Calculated properties

compound; system; theory; remark; result
a Ga dangling bond (backed by three N) with added NH2 near the interface of Al2O3 on Al0.25Ga0.75N(0001); 0.8 Å into the Al0.25Ga0.75N from interface 1, the Ga face, (0001), of Al0.25Ga0.75N against Al2O3; HISS; "one site in one model; a lower structure may be missing; the passivant also bonds to other atoms; its depth differs with its charge; the same calculation in HSE06 missed its lab check"; ε(+2/0) − E_VBM, Al0.25Ga0.75N 1.09 eV
interstitial H near the interface of Si3N4 on the polar faces of Al0.25Ga0.75N; Al0.25Ga0.75N side of interface 2, 2.0 Å in, N face (000-1) against Si3N4, bonds to 1 N when q = +1, to 3 Al when q = -1; TASK; "one site in one model; a metastable level in HSE06; the same calculation in HSE06 missed its lab check"; ε(0/-1) − E_VBM, Al0.25Ga0.75N 1.35 eV
a Ga dangling bond (backed by three N) with Mg in place of the Ga near the interface of SiO2 on the polar faces of Al0.25Ga0.75N; 0.6 Å into the Al0.25Ga0.75N from interface 1, the metal face, (0001), of Al0.25Ga0.75N against SiO2; HISS; "one site in one model; a metastable level in HSE06; includes a wider rearrangement of the stack; the same calculation in HSE06 missed its lab check"; ε(+1/0) − E_VBM, Al0.25Ga0.75N 0.38 eV